We ran DFT (PBEsol) on CuPt-ordered In2SbAs (R3m) (+1.2% biaxial strain in the (0001) plane) (remark: doubtful) and found that its density of states within about 0.2 eV of the Fermi energy is 0.041 states/eV per atom.
We ran DFT (PBEsol) on CuIr₂ (Fm3̄m, No. 225) and found that its density of states within about 0.2 eV of the Fermi energy is 1.460 states/eV per atom and its Fermi-surface average of v_F is 3.556 10⁵ m/s.
We ran DFT (PBEsol) on NiLa₂Si₆ (Amm2, No. 38) and found that its density of states within about 0.2 eV of the Fermi energy is 0.354 states/eV per atom.
When Co2Cu2AlGaAs2 (Pm) (+2.4% biaxial strain in the (100) plane, other dimensions held) is calculated with optB88-vdW, the density of states within about 0.2 eV of the Fermi energy is 0.430 states/eV per atom.
We ran SCAN on InSc₂ (P6₃/mmc, No. 194) and found that its density of states within about 0.2 eV of the Fermi energy is 1.246 states/eV per atom.
We ran DFT (LDA) on VTiGe₂Si₂ (F222, No. 22) ([001], [100] shear strain component = +2.25%) and found that its density of states within about 0.2 eV of the Fermi energy is 0.356 states/eV per atom.
We ran DFT (r2SCAN) on WAlCAs (P3m1, No. 156) and found that its density of states within about 0.2 eV of the Fermi energy is 0.509 states/eV per atom and its Fermi-surface average of v_F is 6.841 10⁵ m/s.
When CuCo₂ (P3̄m1, No. 164) (ε_biax = +3% in the (0001) plane) is calculated with DFT (PBEsol), the density of states within about 0.2 eV of the Fermi energy is 0.750 states/eV per atom, the Fermi-surface average of v_F is 3.655 10⁵ m/s, the spin polarisation near the Fermi level is -56.41 %, the maximum spin magnetic moment on a single atom is 1.617 μ_B, the strain energy E_s is 24.68 meV per atom and the mean in-plane stress (negative in compression) is 11.53 GPa.
We ran DFT (r2SCAN) on Zr₃HfCN₃ (R3m, No. 160) (uniaxial strain ε = +1.5% along [11̄00]) and found that its density of states within about 0.2 eV of the Fermi energy is 0.301 states/eV per atom, its strain energy E_s is 3.244 meV per atom and its axial stress under uniaxial loading (tensile positive) is 5.723 GPa.
We ran optB88-vdW on AuPt (R3̄m, No. 166) and found that its density of states within about 0.2 eV of the Fermi energy is 0.581 states/eV per atom and its Fermi-surface average of v_F is 6.382 10⁵ m/s.
We ran r2SCAN+rVV10 on AuPAsI (Pmm2, No. 25) and found that its density of states within about 0.2 eV of the Fermi energy is 0.424 states/eV per atom and its Fermi-surface average of v_F is 7.768 10⁵ m/s.
When Al₂Ga₂N₃Sb (Pm, No. 6) is calculated with DFT (LDA), the density of states within about 0.2 eV of the Fermi energy is 0.161 states/eV per atom.
When a sheet of HfNbSeSTe2 (+1.2% uniaxial strain in its plane, at right angles to a shortest lattice vector) is calculated with DFT (LDA) (remark: doubtful), the density of states within about 0.2 eV of the Fermi energy is 0.636 states/eV per atom.
We ran DFT (PBEsol) on B1 TiC (under 2.5 GPa) and found that its density of states within about 0.2 eV of the Fermi energy is 0.149 states/eV per atom and its Fermi-surface average of v_F is 5.634 10⁵ m/s.
When Ta₂S₅ (I4/mmm, No. 139) is calculated with RPBE, the density of states within about 0.2 eV of the Fermi energy is 0.437 states/eV per atom.
When Al₂ZnGeO₆ (P6̄m2, No. 187) (under 4.5 GPa) is calculated with DFT (LDA), the density of states within about 0.2 eV of the Fermi energy is 0.080 states/eV per atom.
We ran rSCAN on TaAlC₂ (P3m1, No. 156) (lattice parameters set to AlVC₂ values) and found that its density of states within about 0.2 eV of the Fermi energy is 0.108 states/eV per atom.
When ordered Hf₀.₅Ti₀.₅Ge (Cmmm, No. 65) (ε_biax = +1.5% in the (100) plane) is calculated with DFT (PBEsol), the density of states within about 0.2 eV of the Fermi energy is 0.490 states/eV per atom, the strain energy E_s is 3.942 meV per atom and the mean in-plane stress (negative in compression) is 2.456 GPa.
We ran DFT (LDA) on Ge5Si2C (P3m1) (+1.5% uniaxial strain along [11-20]) (remark: doubtful) and found that its density of states within about 0.2 eV of the Fermi energy is 0.064 states/eV per atom.
When PbInPtCu (F4̄3m, No. 216) (lattice parameters set to LiPtInPb values) is calculated with DFT (PBEsol), the density of states within about 0.2 eV of the Fermi energy is 0.534 states/eV per atom and the Fermi-surface average of v_F is 7.673 10⁵ m/s.
When WCo (Pmma, No. 51) is calculated with DFT (PBE), the density of states within about 0.2 eV of the Fermi energy is 0.843 states/eV per atom and the Fermi-surface average of v_F is 3.782 10⁵ m/s.
When SnSrAg₂S₄ (C2/m, No. 12) is calculated with DFT (PBEsol) (remark: doubtful), the density of states within about 0.2 eV of the Fermi energy is 0.274 states/eV per atom.
We ran SCAN on Sn2Ge3Si3 (R3m) and found that its density of states within about 0.2 eV of the Fermi energy is 0.032 states/eV per atom.
When Nb₄CNS₂ (P3̄m1, No. 164) ([11̄00], [0001] shear strain component = +3.6%) is calculated with DFT (r2SCAN), the density of states within about 0.2 eV of the Fermi energy is 0.519 states/eV per atom.